First-principles data

Ag2ZnSiSSe3 (space group Cc) by HSE06 → E<sub>rel</sub> (reference: Cm ordering, 67% unlike pairs) -6.883 meV atom⁻¹
Cu₂CdGeSeS₃ (space group P1), ordered, space group P1, 67% unlike pairs by PBEsol → E<sub>rel</sub> (reference: Cm ordering, 67% unlike pairs) 13.27 meV atom⁻¹
MgCu<sub>2</sub>SiS<sub>2</sub>TeSe (space group Cc) by r2SCAN-L (remark: doubtful: it includes the strain energy of another functional's geometry) → E<sub>rel</sub> (reference: Cm ordering, 67% unlike pairs) 125.5 meV atom⁻¹
CdIn2SnAs3P (space group P1) by r2SCAN → E<sub>rel</sub> (reference: Cm ordering, 67% unlike pairs) 9.509 meV atom⁻¹
Ag<sub>2</sub>CdSnSTe<sub>3</sub> (space group P1) by HISS+SOC (remark: doubtful: it includes the strain energy of another functional's geometry) → E<sub>rel</sub> (reference: Cm ordering, 67% unlike pairs) -7.123 meV atom⁻¹
CuAg2NbS3Te (space group Cm), Cm order with 50% unlike pairs by HSE06 → E<sub>rel</sub> (reference: Cm ordering, 67% unlike pairs) 11.47 meV atom⁻¹
Mg<sub>2</sub>AgGaTe<sub>3</sub>Se (space group P1) by PET-OMat-S (machine-learned potential) → E<sub>rel</sub> (reference: Cm ordering, 67% unlike pairs) 6.847 meV atom⁻¹
Li<sub>2</sub>HgSiS<sub>3</sub>Se (space group Cm), Cm configuration, 50% heteroatomic pairs by r2SCAN → E<sub>rel</sub> (reference: Cm ordering, 67% unlike pairs) 12.07 meV atom⁻¹